First-principles data

Cs4IrS2O2 (space group P-1, triclinic) by SevenNet-0 (machine-learned potential) (remark: doubtful: the cell and its end members may not have kept one structure) → energy of mixing from Cs4IrO4 and Cs4IrS4 in the C2/m structure 17.41 meV/atom